As measured, Cd0.4Zn0.6O (alloy, wurtzite, P63mc) has an optical gap of 2.95 eV (direct, electrodeposited polycrystalline film, optical transmission). r2SCAN+D4 predicts that ordered Cd0.4Zn0.6O (space group Imm2) has a calculated widest gap near the Fermi level of 0.489 eV and a calculated gap between filled and empty levels of 0.489 eV.
PET-OMat-S (machine-learned potential) gives ScCu2Al3 (space group P6/mmm) a bulk modulus of 98 GPa.
DFT-LDA gives a (100)-oriented TaP surface (space group I41md) (9.9 Å thick film) (remark: doubtful: it includes the strain energy of another functional's geometry) a surface energy of 3.2 J/m².
MS-B86bl gives a (100)-oriented Rh2PtIn surface (space group I4/mmm) (8.0 Å thick film) a density of states within about 0.2 eV of the Fermi level of 1.197 states/eV per atom.
OFR2 predicts that Hf2FeCo3Ni3 (space group P1) has a magnetic moment of 0.7 μB per atom.
DFT-LDA predicts that the (010) surface of IrNi5 (space group Amm2) (3.8 Å film) (remark: doubtful: it includes the strain energy of another functional's geometry) has a surface energy of 3.4 J/m².
HSE predicts that Ga3Al2AsP3Sb (space group C2) has a calculated band gap of 1.6 eV.
r²SCAN gives H substituting for O (next to 2 Ca and 4 Sr) in Sr3CaO4 (space group Pm-3m) (1 in 16) a lattice constant a of 5.089 Å, a mean distance from the doped site to its 6 nearest neighbours of 2.648 Å and a change in volume per atom of 0.412 %.